First-principles data

the insertion reaction SiH2Cl2 + GeH2 → GeH3SiHCl2 in the gas phase was studied in transition-state theory with Eckart tunneling on ωB97M-V//ωB97X-D3(BJ) (remark: this method missed its lab check on rates; a lower saddle may exist; overstated, as the saddle lies below the reactants; may be far slower at low pressure), where its log₁₀[k∞(100 °C)/(cm³ molec⁻¹ s⁻¹)] equals -12.8, its log₁₀[k∞(200 °C)/(cm³ molec⁻¹ s⁻¹)] equals -12.9, its log₁₀[k∞(300 °C)/(cm³ molec⁻¹ s⁻¹)] equals -13.0 and its log₁₀[k∞(400 °C)/(cm³ molec⁻¹ s⁻¹)] equals -13.0.

N diffusion along the coincidence interface of Ir(111) with N-terminated WC-type TaN(0001) (commensurate 16:13 interface supercell, rotated 13.9°, TaN strained 2.7%/2.7%) was studied in DFT (PBEsol) (remark: the same calculation in r2SCAN missed its lab check; an idealized interface; some host atoms leave their sites in the lowest form), where its activation energy for diffusion along [-101] (including any defect formation energy) equals 1.19 eV, its activation energy for diffusion along [1-21] (including any defect formation energy) equals 1.19 eV, its activation energy in the easiest direction minus the bulk value equals -0.92 eV and its lowest grain-boundary diffusion activation energy relative to bulk, including the segregation energy equals -2.58 eV.

A Si atom (bonded to 4 N at 1.69 to 1.89 Å; 2.8 Å from the defect's centre; 0.9 Å into the amorphous Si2N2O from the interface) at an N vacancy (charge +1; 3.2 Å into the amorphous Si2N2O from the interface) in a stack of Si2N2O on Si(001) was studied in r2SCAN ΔSCF on HSE06 geometries (remark: atoms' shifts narrowly missed their lab check; one small model of the interface; the frozen core made Si's shifts 12% too large in test molecules; includes this model's interface dipole), where its Si 2p core-level shift relative to the mean binding energy inside defect-free Si equals 3.24 eV.

Within r2SCAN ΔSCF, a Zn atom (neighbours O at 1.95, 1.96 and 2.00 Å; H at 1.66 Å; nearest metal Zn at 2.76 Å; 1.66 Å from the defect) at an O vacancy holding one H (charge +1; as H on metal; the missing O was bonded to 1 Ga and 3 Zn; nearest metals Zn at 1.8 Å, Zn at 2.0 Å, Zn at 2.3 Å, Ga at 2.9 Å and Zn at 3.4 Å) in amorphous In-Ga-Zn oxide (In:Ga:Zn = 2:1:3) (remark: not checked against measurements; a learned potential made the glass; without the cell's charged background, about 0.2 eV higher per unit of positive charge) is found to have an EB(Zn 2p) − ⟨EB(Zn 2p, defect-free film)⟩ of -0.21 eV.

A boron-on-nitrogen antisite (BN) in BN (boron nitride) in F-43m (net charge 0, S = 1 spin state, roughly Cs-symmetric) was studied in hybrid DFT (HSE06) (remark: such values missed their lab check; the ground state is unsure; not corrected for spin contamination), where its DSS equals 7891 MHz and its spin-spin ZFS parameter abs(ESS) equals 505 MHz.

Hydrogen hopping between interstitial positions in Ta4N5 in I4/m (quantum tunneling not included, direction of highest diffusivity, approximately isotropic, H2 pressure of 1 bar, extrapolated from the dilute limit neglecting compound formation) was studied in r2SCAN+rVV10 + harmonic transition-state theory on rescaled r2SCAN geometries and vibrations (remark: not checked against measurements), where its log10 permeability in atoms/(m·s) at 100 °C equals -24.8, its log10 permeability in atoms/(m·s) at 400 °C equals -5.0 and its log10 permeability in atoms/(m·s) at 800 °C equals 4.1.

An O atom (bonded to 1 In and 2 Zn; 2.69 Å from the defect) at interstitial H (charge -1; as H on metal; nearest metals In at 1.8 Å, In at 2.0 Å, Zn at 2.4 Å, Zn at 2.7 Å and In at 3.2 Å) in amorphous In-Ga-Zn oxide (In:Ga:Zn = 2:1:2) was studied in DFT (r2SCAN) (remark: such values missed their lab check; a learned potential made the glass; usually not the lowest form at this charge), where its ¹⁷O C_Q equals -3.30 MHz and its EFG tensor asymmetry equals 0.67.

Within DFT (r2SCAN), an O atom (bonded to 1 In and 2 Ga; 3.37 Å from the defect) at an O vacancy (charge +2; the missing O was bonded to 3 Ga; nearest metals Ga at 1.6 Å, Ga at 2.3 Å, Ga at 3.0 Å, Ga at 3.2 Å and Ga at 3.3 Å) in amorphous In-Ga-Zn oxide (In:Ga:Zn = 1:4:1) (remark: not checked against measurements; a learned potential made the glass; includes a lasting rearrangement of the glass; without the cell's charged background, about 0.2 eV higher per unit of positive charge; with the core hole its sign may differ) is found to have an initial-state O 1s core-level shift (CLS) from the mean O binding energy in the defect-free film of -0.23 eV and an initial-state chemical shift of the O 1s XPS binding energy from the same atom's defect-free value of -0.10 eV.

Within rev-vdW-DF2, the band of the Al-O stretch of OH bonded to Al (mixed with the bend of OH bonded to Al; the 2nd highest in wavenumber of 3 such; one mode per cell) on amorphous Al2O3 surface model (OH coverage = 7.2 nm⁻²) (cell area 1.1 nm²) (remark: not checked against measurements; one small patch, and a learned potential made the glass) is found to have an IIR per cell (E ⊥ surface) of 3.8 km/mol.

Interstitial Zn in α-quartz GeO2 in P3121 was studied in hybrid DFT (HSE06) (remark: a lower state may be missing; the host's gap may be too narrow; this method missed its lab check), where its (2+/0) transition level below the conduction band equals 1.48 eV.

2H-MoS2 (P63/mmc) with P on 1.56% of the S sites (5.8×10²⁰ cm⁻³) (bulk layered crystal, periodic array of neutral dopants, at the undoped r2SCAN+rVV10 lattice, no spin-orbit coupling) was studied in HSE06 on r2SCAN+rVV10 geometries (remark: not checked against measurements), where its energy of the conduction valley at K relative to the valley between Γ and K (undoped host) equals -0.001 eV and its change on doping in the energy of the conduction valley at K relative to the valley between Γ and K equals 0.004 eV.

a rutile TiO2/SnO2 (101) superlattice (1 and 3 cation planes in turn, stress-free, space group Pc, the ideal rutile cell's axes, single domain at 0 K and fixed strain) was studied in DFT (PBEsol) (remark: the same calculation in r2SCAN+rVV10 missed its lab check; undoped rutile TiO2 comes out much too soft), where its mean out-of-plane relative permittivity over a field sweep of ±1 MV cm⁻¹ equals 15.4, its out-of-plane ΔP at E = 1 MV/cm equals 1.27 μC cm⁻² and its energy storage density at 1 MV/cm perpendicular to the layers equals 0.63 J/cm³.

Within r2SCAN on HSE06 geometries, C on O's site next to Sr on Zr's site in monoclinic ZrO2 in P21/c (charge +1, spin 1/2, on the O site with 3 Zr at a mean 2.09 Å, about C1 symmetry, nucleus: O with 1 C at 1.35 Å, 2 Zr at 2.12 to 2.66 Å and 1 Sr at 2.34 Å, 1.35 Å from the atom with the most spin) (remark: this charge is never the stable one; in a test radical the isotropic part was over 25% off the all-electron value) is found to have a ¹⁷O hyperfine coupling (Axx + Ayy + Azz)/3 of -21.4 MHz and a uniaxial hyperfine constant b of the oxygen-17 nucleus (A∥ = a + 2b) of -16.6 MHz.

a single Ru adatom on the Cu_0.75Cr_0.25 top layer of Cu(111) was studied in transition-state theory on PBEsol (remark: not checked against measurements; the search for paths was incomplete; a lower route may have been missed; the program warned about an electronic state; functionals disagree on its spin; the added element's arrangement is assumed), where its k_hop per path along the easiest direction (T = 25 °C) equals 7.4e-05 s⁻¹, its k_hop per path along the easiest direction (T = 100 °C) equals 0.14 s⁻¹, its k_hop per path along the easiest direction (T = 250 °C) equals 800 s⁻¹ and its k_hop per path along the easiest direction (T = 400 °C) equals 96000 s⁻¹.

Within RPBE on r2SCAN+rVV10 geometries, a capacitor stack at 0 V (film: wurtzite Ga0.67Sc0.33N (0001), both electrodes: Zr-terminated ZrB2 (0001)) (8 cation planes, zigzag-chain ordered alloy of the minority cation, AlB2-type ZrB2 clamped to the film's in-plane lattice parameter, single-domain film) (remark: the same calculation in r2SCAN+rVV10 missed its lab check; an interface reacted; carriers spilled into the film in r2SCAN+rVV10, so barriers and fields reflect a pinned band edge, not the interface; includes any change in the interface's bonding) is found to have a change in electron Schottky barrier height on polarization reversal (P away from minus toward the electrode) of -1.77 eV.

Within ωB97M-V/C-PCM//B3LYP-D4, V–O bond cleavage in VO(OH)2-OVO(OH)2 (a cluster model of V2O5) by HCl in aqueous solution (via initial addition of the incoming ligand to the metal, 1 M etchant as a preformed complex, 3 added explicit waters) (remark: this method missed its lab check; includes the metal's uptake of water; the metal may hold too few waters; forms with a further bridge, which can be much lower, were left out) is found to have a ΔG_TS1 relative to the sum of the isolated reactants (V–Cl bond making, T = 25 °C) of 52.1 kJ/mol, a Gibbs free energy of the first intermediate (bond intact, new non-water ligand on the metal) relative to the separated reactants at 25 °C of 8.0 kJ/mol, a ΔG‡(TS2, H transfer) measured from the separated reactants at 25 °C of 47.8 kJ/mol, a Gibbs free energy of the second intermediate (bond intact, new non-water ligand on the metal) relative to the separated reactants at 25 °C of 35.1 kJ/mol and a G(TS3, V-O breaking) − ΣG(isolated reactants) at 25 °C of 49.7 kJ/mol.